DFT results

PBEsol ΔSCF on r2SCAN+rVV10 geometries gives a surface Ru atom (bonded to H, 6 Al and 4 Ru, and to C and Pt of the adsorbate; 0.2 Å above the adsorbate-free surface's top heavy atom) beside intact adsorbed Pt(MeCp)Me3 on clean RuAl(110) (coverage 1.00 per nm²) (remark: its lab check passed, but had no case like this; partly dissociated, with a bond stretched by over 18%; its calibration, in a metal, may not carry over; at best metastable, as a reacted form is lower) a BE(Ru 3d5/2) relative to the Fermi edge with single-line experimental calibration of 279.12 eV.
r2SCAN ΔSCF on r2SCAN+rVV10 geometries predicts that a surface Ru atom (bonded to 9 Ru, and to Si and Cl of the adsorbate; 0.2 Å above the adsorbate-free surface's top heavy atom; one of 3 alike) beside reacted Si2Cl6 (split into ClSi (on Ru), 3 × Cl (on Ru) and Cl2Si (on Ru)) on clean Ru(0001) (coverage 0.99 per nm²) (remark: its lab check passed, but had no case like this; other products may be lower) has a BE(Ru 3d5/2) relative to the Fermi edge with single-line experimental calibration of 279.72 eV, a Ru 3d5/2 binding energy shift relative to the substrate peak of -0.28 eV, an initial-state contribution to the Ru 3d5/2 core-level shift relative to the substrate peak of -0.25 eV and a ΔBE_final(Ru 3d5/2) vs. substrate peak of -0.03 eV.